{"compound": "Ge diffusion along the (10-12)[1-210] symmetric tilt grain boundary in hcp Ru", "method": "RPBE", "remark": "the same calculation in r2SCAN missed its lab check", "Q along [1-210] (formation + migration) [eV]": 3.16, "Q along [10-1-1] (formation + migration) [eV]": 3.63}
{"compound": "N diffusion along the Σ17 (530)[001] symmetric tilt grain boundary in bcc Mo", "method": "RPBE", "remark": "the same calculation in r2SCAN missed its lab check", "Q along [001] (formation + migration) [eV]": 1.19, "Q along [3-50] (formation + migration) [eV]": 1.19, "change in diffusion activation energy from bulk to boundary (direction of lowest activation energy) [eV]": 0.51, "difference between grain-boundary and bulk activation energies plus segregation energy (lowest-barrier direction) [eV]": -1.28}
{"compound": "Mg migration along the Ti-terminated Rh(111)/TiN(111) coincidence interface", "system": "16:13 surface unit cells, twist angle 13.9°, in-plane strain in TiN of -0.4% and -0.4%", "method": "r2SCAN meta-GGA", "remark": "this method missed its lab check; an idealized interface; metastable, as the host can rebuild around the defect", "Q along [-101] (formation + migration) [eV]": 3.21, "Q along [1-21] (formation + migration) [eV]": 3.21, "change in diffusion activation energy from bulk to boundary (direction of lowest activation energy) [eV]": -0.39, "difference between grain-boundary and bulk activation energies plus segregation energy (lowest-barrier direction) [eV]": -0.51}
{"compound": "GB diffusion of N in the Σ5 (310)[001] symmetric tilt GB of fcc Ir", "method": "r2SCAN meta-GGA", "remark": "this method missed its lab check", "Q along [001] (formation + migration) [eV]": 0.89, "Q along [1-30] (formation + migration) [eV]": 1.02, "change in diffusion activation energy from bulk to boundary (direction of lowest activation energy) [eV]": -1.37, "difference between grain-boundary and bulk activation energies plus segregation energy (lowest-barrier direction) [eV]": -2.89}
{"compound": "W self-diffusion in bulk W", "method": "r2SCAN meta-GGA", "remark": "this method missed its lab check", "diffusion activation energy Q, including any defect formation [eV]": 5.48}
{"compound": "Ru diffusion along the symmetrical [1-10] tilt boundary (Σ = 3, (111) boundary plane) in face-centred cubic Rh", "method": "GGA-PBEsol", "remark": "the same calculation in r2SCAN missed its lab check", "Q along [1-10] (formation + migration) [eV]": 3.92, "Q along [11-2] (formation + migration) [eV]": 3.92}